DFT results

r²SCAN + T-matrix and Boltzmann transport run on AlSb (F-43m), Be on Al's site, charge -1, no free-carrier scattering, 1e20 defects/cm³ (remark: this method missed its lab check on dopants that give free carriers; the defect's scattering is probably a little low) finished: ⟨τ_ph-def⁻¹⟩ at 0.5 THz (IFC perturbation only) = 0.0021 ns⁻¹, ⟨τ_ph-def⁻¹⟩ at 1 THz (IFC perturbation only) = 0.056 ns⁻¹, ⟨τ_ph-def⁻¹⟩ at 1.5 THz (IFC perturbation only) = 0.69 ns⁻¹, ⟨τ_ph-def⁻¹⟩ at 2 THz (IFC perturbation only) = 5.8 ns⁻¹, ⟨τ_ph-def⁻¹⟩ at 3 THz (IFC perturbation only) = 7.2 ns⁻¹
HSE06 on r²SCAN geometries run on amorphous 3:2:1 indium-gallium-zinc oxide, Ga atom (bonded to 4 O; 2.81 Å from the defect) at an O vacancy holding one H (charge -1; as H on metal; the missing O was bonded to 2 In and 1 Zn; nearest metals In at 2.0 Å, Zn at 2.3 Å, In at 2.5 Å, Ga at 2.8 Å and Ga at 3.4 Å) (remark: such values missed their lab check; a learned potential made the glass; it may ionize in a larger cell; metals trap two of the electrons, and in HSE06 such forms are almost never as stable as charge +1) finished: C_Q (e²qQ/h) of ⁷¹Ga = -18.1 MHz
RPBE run on δ′-Al3Li (Pm-3m) finished: a = 4.0551 Å; vs measured: a = 4.01 Å (δ' (L12))
scalar-relativistic r²SCAN run on free pair of neutral molybdenum and iodine atoms, lowest state found, φ defined by V(r) = (Z_1Z_2e²/4πε_0r)φ(r) (remark: not checked against measurements) finished: screening function χ at an internuclear separation of 1.4 Å = 0.00243, screening function χ at an internuclear separation of 1.5 Å = 0.00172, screening function χ at an internuclear separation of 1.6 Å = 0.00120, screening function χ at an internuclear separation of 1.8 Å = 0.000509, screening function χ at an internuclear separation of 2 Å = 0.000125, screening function χ at an internuclear separation of 2.2 Å = -8.14e-05
optB88-vdW//rev-vdW-DF2 run on elementary step CH3CH* + O* → CH3C* + OH* on Ir(211) (remark: not checked against measurements) finished: reaction energy relative to isolated adsorbed species, without coadsorbate interactions = -0.21 eV
r²SCAN run on a-InGaZnO4, O atom (bonded to 4 In; 2.43 Å from the defect) at an O vacancy (charge +2; the missing O was bonded to 3 In and 1 Zn; nearest metals In at 2.1 Å, Zn at 2.2 Å, In at 2.4 Å, In at 2.9 Å and Ga at 3.0 Å) (remark: not checked against measurements; a learned potential made the glass; without the cell's charged background, about 0.2 eV higher per unit of positive charge; with the core hole its sign may differ) finished: initial-state ΔBE(O 1s) vs. the O mean in the defect-free film = 0.53 eV, O 1s BE shift (initial state only, same atom, defective minus pristine) = 0.24 eV
r²SCAN+rVV10 run on ZB Ga0.75Sc0.25N containing 8.33% boron (cation basis), σ = 0, single SQS configuration, Ga32Sc12B4N48 (remark: the same calculation in HSE06 missed its lab check) finished: computed band-gap energy (counting any defect levels) = 2.2 eV
PBE0-D3(BJ)//ωB97X-D3(BJ) run on gaseous ZnMe(SiMe3), name: methyl(trimethylsilyl)zinc (remark: not checked against measurements; the ion is at best metastable) finished: EA (adiabatic) = -0.22 eV, vertical detachment energy of the anion = 0.29 eV
HSE06 ΔSCF on r²SCAN+rVV10 geometries run on hydroxyl-covered monoclinic ZrO2(-111) with a bridging OH density of 4.5 × 10¹⁴ cm⁻², O atom (in C3H5O2; bonded to C; accepting 2 H bonds from O) of reacted EtCOOH (split into C3H5O2 (on Zr) and H (on O)), θ = 0.75 nm⁻² (remark: not checked against measurements; other products may be lower) finished: core-level O 1s binding-energy shift (relative to O bonded to C in gaseous EtCOOH) = -1.79 eV
r²SCAN with semicore states run on amorphous 2:2:1 indium-gallium-zinc oxide, O atom (bonded to 3 Ga at 1.86 to 1.96 Å), quenched structure 5, no defects (remark: such values missed their lab check; a learned potential made the glass) finished: ¹⁷O C_Q = -2.84 MHz
RPBE run on TaN (P-6m2), structure type WC, [0001] tensile test at a constant 8 GPa confining pressure, otherwise relaxed, stress and strain zeroed after hydrostatic loading finished: true axial stress σ_t under 1% tensile strain = 7.54 GPa, true axial stress σ_t under 2.5% tensile strain = 18.2 GPa, true axial stress σ_t under 5% tensile strain = 34.5 GPa, true axial stress σ_t under 7.5% tensile strain = 49.0 GPa, true axial stress σ_t under 10% tensile strain = 62.0 GPa, true axial stress σ_t under 12.5% tensile strain = 73.4 GPa
rev-vdW-DF2 run on W/InP(110) (single adatom, bare surface) (remark: the same calculation in r2SCAN+rVV10 missed its lab check on metal adatoms; the adatom is metastable, as it's lower once it enters or rearranges the surface; it lies within the top layers, so is no ordinary adatom) finished: adsorption energy relative to the free atom (negative = bound) = -5.164 eV
ωB97M-V//ωB97X-D3(BJ) run on gaseous Co(tBu-dad), name: (1,4-di-tert-butyl-1,4-diazabutadiene)cobalt (remark: a ground state's spin is unsure) finished: weight of Co-centered 4s orbitals in the relaxed anion's excess-electron orbital = 60 %, weight of N-centered 2p orbitals in the relaxed anion's excess-electron orbital = 5 %, weight of N-centered 2s orbitals in the relaxed anion's excess-electron orbital = 4 %, proportion of the added electron's orbital lying outside the occupied shells of the free atoms at the optimized anion geometry = 25 %, √⟨r²⟩ of the excess-electron orbital at the anion's equilibrium structure = 2.1 Å
r²SCAN-D4//ωB97X-D3(BJ) run on gas-phase dissociation Ta(CH2Ph)Cl4 → Ta(CH2Ph)Cl3 + Cl (remark: not checked against measurements) finished: BDE(0 K) = 3.88 eV
r²SCAN ΔSCF on r²SCAN+rVV10 geometries run on adsorbate-free W (110) facet, surface W atom (bonded to 10 W, and to C of the adsorbate; level with the adsorbate-free surface's top heavy atom; one of 2 alike) beside reacted Mo(CO)6 (split into C5MoO5 (on W) and CO (on W)), θ = 0.88 nm⁻² (remark: its lab check passed, but had no case like this; other products may be lower) finished: E_B(W 4f7/2) (E_F = 0, calibrated to one experimental line) = 31.13 eV, XPS chemical shift of W 4f7/2 from the substrate component = -0.26 eV, initial-state part of BE(W 4f7/2) − BE(substrate W 4f7/2) = -0.08 eV, screening component of the substrate-referenced tungsten 4f7/2 binding-energy shift = -0.18 eV
rev-vdW-DF2 with spin-orbit coupling run on 3-layer stack of MoSi2N4 in AbBcBbA BcCaCcB CaAbAaC stacking, site order: bottom to top, uppercase = anion (remark: not checked against measurements) finished: layer-projected weight of the conduction band minimum (CBM) on layer 2 from the bottom = 0.00 %, layer-projected weight of the conduction band minimum (CBM) on layer 3 from the bottom = 100 %
B3LYP-D4/C-PCM run on the first intermediate in the aqueous cleavage of the Si-Ge bond of SiH2(GeH3)-GeH3 (a cluster model of SiGe) by H2F3⁻, 3 further explicit waters, etchant at 1 mol/L, associative path; at this point: adduct finished: Si–Ge distance to the leaving group = 2.396 Å, d(Si–F) of the new bond = 1.864 Å, angle subtended at the central atom by the added group and the leaving group = 91 deg
rev-vdW-DF2 run on PF2(ads) on Ru(0001) finished: minimum bond length from adsorbed-species phosphorus to surface ruthenium = 2.26 Å, maximum F–P bond distance in the adsorbate = 1.61 Å
RPBE ΔSCF on r²SCAN+rVV10 geometries run on adsorbate-free Rh (111) facet, Cl atom (bonded to Hf) of intact adsorbed HfCl4, θ = 1.01 nm⁻² (remark: not checked against measurements) finished: Cl 2p3/2 BE shift (after adding the work function of the surface without adsorbates, reference: Cl attached to Hf in HfCl4 vapor) = -2.88 eV
ωB97M-V/SMD//B3LYP-D4 run on the second transition state in the aqueous cleavage of the Si-C bond of Si(OH)3-CH2Cl (a cluster model of a low-k film, as made or after a plasma) by water, 3 further explicit waters, in pure water, associative path; at this point: Si-C breaks and 2 H transfers finished: Wiberg bond order between the central Si and the leaving C = 0.15, IAO-derived charge of the silicon center = 1.90 e, IAO charge on the leaving C = -0.79 e
PBEsol run on yttrium-doped wurtzite Ga0.75Sc0.25N (16.7% of cation sites), zero stress, single Ga28Sc12Y8N48 SQS, homogeneous polarization switching via the nonpolar h-BN-like phase (remark: not checked against measurements) finished: ferroelectric switching barrier = 143.1 meV per formula unit, energy difference between the reversed and initial states at fixed dopant positions = -3.3 meV per formula unit
r²SCAN run on V2N (P-31m), interstitial Cu atom (Cu_i) finished: Bader charge on Cu = -1.11 e, magnetic moment on the Cu atom = 0.0 μB, Ω_rel = 15.3 Å^3, nearest Cu–V separation = 2.16 Å
HSE06 (relaxed in HSE06) run on F on O's site in amorphous In-Ga-Zn oxide (In:Ga:Zn = 1:4:1), mean over sites, Fermi level at the conduction band minimum, against ½F2 and ½O2 (remark: a learned potential made the glass; not checked against measurements; some of its traps are shallow in r2SCAN, and may ionise in a larger cell) finished: defect formation energy, q = -1 = 0.48 eV
RPBE//rev-vdW-DF2 run on NbSi2 (P6422), (10-12) surface, outer planes as cut: NbSi/Nb/NbSi/Si at depths of 0.0/0.5/0.9/1.3 Å (remark: not checked against measurements) finished: surface energy σ (at mid-range chemical potentials) = 2.5 J m⁻²
detailed balance with unit sticking on rev-vdW-DF2 run on HCN adsorbed on Si-terminated Mo5Si3(110) (remark: this method missed its lab check on binding energies) finished: log₁₀ of the desorption rate coefficient in s⁻¹ at 200 °C = -0.3, log₁₀ of the desorption rate coefficient in s⁻¹ at 300 °C = 2.7, log₁₀ of the desorption rate coefficient in s⁻¹ at 400 °C = 4.8
r²SCAN ΔSCF on r²SCAN+rVV10 geometries run on (101) facet of SiO2 in the α-cristobalite phase capped with 4.9 F per nm², Hf atom (bonded to 4 Cl, and to F of the surface) of intact adsorbed HfCl4, θ = 0.61 nm⁻² (remark: its lab check passed, but had no case like this; its calibration, in a metal, may not carry over; less sure for a transition metal in a compound) finished: hafnium 4f7/2 ionisation energy referred to the adsorbate-free surface's vacuum level after calibration against a single measured line = 23.68 eV
PBEsol run on IrSi (Pnma), anti-site disordering, long-range order parameter S = 0.76, with 1 fully ordered and 0 fully disordered (remark: the lattice partly rebuilt itself on relaxing; a cell changed shape, which a film might not allow) finished: typical nearest-neighbour Ir–Ir separation = 2.76 Å, typical shortest Ir–Si distance for each Ir atom = 2.36 Å, typical nearest-neighbour Si–Si separation = 2.66 Å
CCSD(T)//ωB97X-D3(BJ) run on dissociative attachment of a free electron to SnCl(OH)2 (gas phase, products Sn(OH)2⁻ and Cl) (remark: not checked against measurements) finished: reaction threshold energy from thermochemistry at 0 K = 1.21 eV
binary-encounter-Bethe (BEB) theory on Hartree-Fock orbitals with an ωB97M-V threshold run on gaseous SeBr2, name: selenium dibromide (remark: not checked against measurements) finished: total ionisation cross section σ_ion for 70 eV electrons = 11.8 Å², total ionisation cross section σ_ion for 100 eV electrons = 11.0 Å², total ionisation cross section σ_ion for 200 eV electrons = 8.13 Å², total ionisation cross section σ_ion for 500 eV electrons = 4.52 Å², total ionisation cross section σ_ion for 1000 eV electrons = 2.68 Å²
PBEsol run on B at the Σ19 (116)[1-10] STGB in bcc Mo, Γ = 1/0.61 atoms/nm² (remark: the same calculation in r2SCAN missed its lab check) finished: lowest segregation energy, referenced to an interstitial site in bulk Mo (negative values favour segregation) = -3.40 eV
r²SCAN-D4//ωB97X-D3(BJ) run on electron-attachment-induced cleavage of vapor-phase FeF2(CO)4 into neutral FeF(CO)4 and the atomic fluorine anion (remark: not checked against measurements; the double hybrid and the other functionals disagree; a ground state's spin is unsure) finished: reaction threshold energy from thermochemistry at 0 K = 0.01 eV
RPBE//rev-vdW-DF2 run on the reaction HN(CH3)2* → CH3NHCH2* + H* on Si-terminated CoSi2(111) finished: activation energy from the adsorbed reactant = 1.40 eV, apparent activation energy relative to the gas-phase reactant = 0.94 eV